Calculated properties

Within DFT (r2SCAN), Mg2Co2In (space group P4/mbm) is found to have a largest atomic magnetic moment of 1.51 μ_B and a magnetisation μ0M of 0.00 T.
Cu8Si (space group I4/mmm) was studied in linear response in r2SCAN, where its λep equals 0.24.
In the lab, Cu2CdSiTe4 (I-42m) shows a density of 5.86 g/cm³ (stannite, 300 K, X-ray). Within r2SCAN+rVV10, stannite Cu2CdSiTe4 (space group I-42m) is found to have a calculated density of 5.85 g cm⁻³, a signed distance to the hull of all other phases (positive above) of 8 meV atom⁻¹ and a cohesion energy of 3.24 eV atom⁻¹.
Within DFT (r2SCAN), HfRuGa (space group P-62m) is found to have a shear modulus μ of 58 GPa and a Young's modulus of 158 GPa.
SrPdTeO6 (space group P-31c) (temperature: 600, bands: hse06, carriers: electrons, doping: 19) was studied in strained cells' levels (r2SCAN, without spin-orbit coupling), where its deformation potential constant E1 for electrons equals 3.3 eV.
LaAsP4 (space group P21/m) was studied in phonons at Γ and the response to a field (r2SCAN), where its static dielectric constant used in AMSET equals 14.1 and its effective polar optical phonon energy ħω_po equals 22 meV.
tuite (tricalcium phosphate) was studied in DD-RSH-CAM, where its theoretical minimum direct energy gap less the fundamental gap with the dielectric-dependent range-separated hybrid DD-RSH-CAM equals 0.00 eV.
Within r2SCAN, for the best-conducting or the mean polarisation, LaCu4GeP2 (space group P4/nmm) (remark: above a zero of ε1 at 1.47 eV that is too damped to count) is found to have a lowest plasmon energy ħω_p (highest-conductivity or averaged polarization) of 15.64 eV.
Within DFT (r2SCAN), CaGa2GeN4 (space group I-42m) is found to have a magnetic moment of 0.00 μB per atom.
Ba2Mg(BO3)2 (space group R-3m) (gap: HSE06, wavelength: 420, thickness: 500) was studied in an independent-particle absorption spectrum (r2SCAN, shifted to HSE06's gap), where its theoretical absorption onset relative to the band gap equals 0.60 eV, its index of refraction at 420 nm equals 1.82 and its optical birefringence at 420 nm equals 0.093.
Within DFT (r2SCAN), Sr2La2O5 (space group Cmce) is found to have a theoretical band-gap energy of 3.92 eV.
Within Boltzmann equation in r2SCAN+rVV10, CaY2Se2S2 (space group Pnma) (temperature: 300) is found to have a mean phonon thermal conductivity κph at 300 K calculated using r2SCAN with van der Waals corrections of 2.71 W m-1 K-1, a minimum over directions of the lattice thermal conductivity κl at 300 K from r2SCAN Boltzmann transport of 1.56 W m-1 K-1, a ratio of κL in the most conductive direction to that in the least conductive at 300 K (Boltzmann transport, r²SCAN) of 2.72, a r2SCAN BTE mode-averaged phonon linewidth normalized by frequency at 300 K of 1.52 % and an off-diagonal share of the lattice thermal conductivity at 300 K from r2SCAN Boltzmann transport of 9.82 %.
Within r2SCAN+rVV10, Pb2PoTe (space group R-3m) is found to have a cell volume per atom of 35.2 Å³/atom.
Within Boltzmann equation in PET-OMat, on a structure that the potential relaxed and DFT didn't, RbErZnSe3 (space group Cmcm) (temperature: 300) is found to have a relative coherence contribution to the lattice thermal conductivity at 300 K (BTE, machine-learned potential) of 9.11 %, a relative weight of the four-phonon channel in the scattering of phonons that carry heat, from MLIP-based Boltzmann transport at 300 K of 16.9 %, a phonon MFP at 50% of cumulative κL at 300 K from the Boltzmann transport equation with an MLIP of 10.6 nm, an a-axis lattice thermal conductivity at 300 K (BTE, machine-learned potential) of 1.66 W m-1 K-1, a bb component of the lattice thermal conductivity tensor at 300 K (BTE with MLIP force constants) of 0.33 W m-1 K-1 and a c-axis phonon thermal conductivity κph at T = 300 K (Boltzmann transport equation, MLFF) of 0.97 W m-1 K-1.
Within Boltzmann equation in r2SCAN+rVV10, Gd2SnI2 (space group P-3m1) is found to have an off-diagonal share of the lattice thermal conductivity at 300 K from r2SCAN Boltzmann transport of 1.26 % and a mean relative phonon linewidth at 300 K (dispersion-corrected r2SCAN) of 0.8 %.
SrPt6P2 (space group Pa-3) was studied in DFT (r2SCAN), where its theoretical band-gap energy equals 0.00 eV.